Calculated properties

At the SG4 level, an InBaP(100) slab in #62 (11.4 Å thick film) (remark: doubtful: it includes the strain energy of another functional's geometry) shows a γ_surf of 0.80 J/m2.

According to PET-OMAD-S (machine-learned potential), an Al4CuPt(001) slab in #12 (14.1 Å thick film) has a γ_surf of 1.83 J/m2.

At the hybrid DFT (HSE06) level, a LaO2(010) slab in #12 (10.2 Å thick film) shows a γ_surf of 0.98 J/m2.

According to MS-B86bl, the (110) surface of Sc5SiS4 in I4/m (11.6 Å film) (remark: doubtful: it includes the strain energy of another functional's geometry) has a γ_surf of 0.75 J/m2.

At the DFT (PBEsol) level, a Pd2B(110) slab in #58 (6.9 Å thick film) shows a γ_surf of 1.59 J/m2.

According to DFT (r2SCAN), a GaZn4Ca5(101) slab in #123 (10.6 Å thick film) has a γ_surf of 0.91 J/m2.

According to PET-OMAD-S (machine-learned potential), a Mo4W5Ta(110) slab in #123 (4.5 Å thick film) has a γ_surf of 3.11 J/m2.

At the DFT (r2SCAN) level, a Hf2B3(100) slab in #63 (5.2 Å thick film) shows a γ_surf of 3.63 J/m2.

According to r2SCAN+SOC, a Nb3Ta4(0001) slab in #166 (13.2 Å thick film) has a γ_surf of 2.89 J/m2.

According to hybrid DFT (HSE06), a FeCr4Nb5(110) slab in #123 (8.6 Å thick film) (remark: doubtful: it includes the strain energy of another functional's geometry) has a γ_surf of 1.96 J/m2.

According to optB86b-vdW, the (10-11) surface of AlB2-type MgB2 in P6/mmm (10.6 Å film) (remark: doubtful: it includes the strain energy of another functional's geometry) has a γ_surf of 2.09 J/m2.

At the r2SCAN+D3(BJ)-ATM level, a Zn4Cu2Mg(0001) slab in #166 (18.5 Å thick film) shows a γ_surf of 1.39 J/m2.

At the DFT (PBEsol) level, a ZnCd3STe3(11-20) slab in #160 (11.0 Å thick film) shows a γ_surf of 0.26 J/m2.

According to hybrid DFT (HSE06), an In5Sr(100) slab in #65 (9.4 Å thick film) (remark: doubtful: it includes the strain energy of another functional's geometry) has a γ_surf of 0.50 J/m2.

According to DFT (r2SCAN), a ScKSeTe(11-20) slab in #160 (4.1 Å thick film) has a γ_surf of 0.30 J/m2.

According to SevenNet-0 (machine-learned potential), the (101) surface of La2Zr2O5Te2 in I4/mmm (12.2 Å film) has a γ_surf of 0.50 J/m2.

At the SevenNet-l3i5 (machine-learned potential) level, a Ni4MgAs2(001) slab in #136 (7.3 Å thick film) shows a γ_surf of 1.19 J/m2.

At the MACE-MPA-0 (machine-learned potential) level, an Al5NiFe4(110) slab in #123 (6.1 Å thick film) shows a γ_surf of 1.81 J/m2.

According to N12, a KRb4I5(110) slab in #139 (14.5 Å thick film) (remark: doubtful: it includes the strain energy of another functional's geometry) has a γ_surf of 0.04 J/m2.

At the DFT-LDA level, the (0001) surface of In2Te3 in R-3c (6.7 Å film) (remark: doubtful: it includes the strain energy of another functional's geometry) shows a γ_surf of 0.21 J/m2.

According to DFT-LDA, the (001) surface of Zr2N2O in C2/m (12.2 Å film) (remark: doubtful: it includes the strain energy of another functional's geometry) has a γ_surf of 1.01 J/m2.

At the DFT (r2SCAN) level, the (100) surface of PtNi3 in I4/mmm (7.2 Å film) shows a γ_surf of 2.40 J/m2.

According to r2SCAN+SOC, an AlInScY(110) slab in #216 (7.5 Å thick film) has a γ_surf of 1.10 J/m2.

According to PET-OMAD-S (machine-learned potential), a Ti4C2PSe(11-20) slab in #187 (4.8 Å thick film) has a γ_surf of 2.44 J/m2.